Computed values

| Compound | Symmetry | System | Method | Remark | Result | measured |
|---|---|---|---|---|---|---|
| RuNiAl2 | P4/mmm | - | WC | - | density of states within about 0.4 eV of the Fermi level 0.374 states/eV per atom | - |
| Ge$_2$InSbTe$_5$ | P3m1 | Bi incorporated on the Te sublattice (site 3 of 5), site fraction 1/20 | rVV10 | - | density of states within about 0.4 eV of the Fermi level 0.357 states/eV per atom | - |
| B20 MnSi | P213 | - | GGA-PBEsol | - | density of states within about 0.4 eV of the Fermi level 0.764 states/eV per atom; spin polarisation near the Fermi level -22.26 %; largest spin moment on one atom 0.963 μB | ordered moment 0.4 μB (B20, for Mn, approximate, low-temperature helical phase) |
| Pt$_3$S$_2$Se$_4$ | P-3m1 | I incorporated on the Se sublattice (site 2 of 2), site fraction 1/16 | revPBE | - | density of states within about 0.4 eV of the Fermi level 0.263 states/eV per atom | - |
| CoAuSi$_2$ | Pmn2$_1$ | neutral Si-on-Au antisite defect, 32-atom simulation cell | PBE+rVV10L | - | density of states within about 0.4 eV of the Fermi level 0.397 states/eV per atom | - |
| Ge$_5$Si$_2$C | P3m1 | neutral C-site vacancy, 32-atom simulation cell | rev-vdW-DF2 | - | density of states within about 0.4 eV of the Fermi level 0.196 states/eV per atom | - |
| L12 HfIr$_3$ | - | Zr incorporated on the Hf sublattice, site fraction 1/8 | r²SCAN | - | density of states within about 0.4 eV of the Fermi level 0.706 states/eV per atom | - |
| Al$_2$Cu | P-3m1 | neutral Cu-on-Al antisite defect, 27-atom simulation cell | LAK | - | density of states within about 0.4 eV of the Fermi level 0.263 states/eV per atom | - |
| WMoRu$_6$ | P-6m2 | Ag incorporated on the Ru sublattice (site 1 of 2), doped with 16.7% silver | r²SCAN | - | density of states within about 0.4 eV of the Fermi level 0.737 states/eV per atom | - |
| Ti$_3$SeS$_2$ | P-6m2 | - | GGA-PBE | - | density of states within about 0.4 eV of the Fermi level 0.376 states/eV per atom | - |
| FeNiAs$_4$ | R-3m | Ge incorporated on the As sublattice (4-fold site), site fraction 1/16 | GGA-PBEsol | - | density of states within about 0.4 eV of the Fermi level 0.570 states/eV per atom | - |
| Pt2Si | I4/mmm | Ir substituting for Pt, 1 in 16 | LDA | doubtful | density of states within about 0.4 eV of the Fermi level 0.332 states/eV per atom | - |
| LiFeP | P4/nmm | neutral Li vacancy, 24-atom cell | r²SCAN | - | density of states within about 0.4 eV of the Fermi level 0.664 states/eV per atom | - |
| AuCu$_2$AsSeS$_3$ | Cm | - | LDA | - | density of states within about 0.4 eV of the Fermi level 0.513 states/eV per atom | - |
| RuCuAl4 | I422 | - | WC | - | density of states within about 0.4 eV of the Fermi level 0.492 states/eV per atom | - |
| Li$_2$AgIn$_2$ | R3m | neutral Li-on-In antisite defect (next to 4 Ag, 3 In and 7 Li), 35-atom simulation cell | revTPSS | - | density of states within about 0.4 eV of the Fermi level 0.236 states/eV per atom | - |